amorphous InGaZnO4, In atom (bonded to 5 O; 3.48 Å from the defect) at interstitial H (charge -1; as H on metal; nearest metals Zn at 1.6 Å, Zn at 1.7 Å, Ga at 2.5 Å, Ga at 2.8 Å and In at 3.5 Å) by r2SCAN (remark: not checked against measurements; a learned potential made the glass; usually not the lowest form at this charge; includes a lasting rearrangement of the glass; without the cell's charged background, about 0.2 eV higher per unit of positive charge; with the core hole its sign may differ) => initial-state In 1s core-level binding energy shift relative to the In average in the defect-free film 0.49 eV, ΔEB(In 1s, initial state) with respect to the same site in the defect-free cell 0.00 eV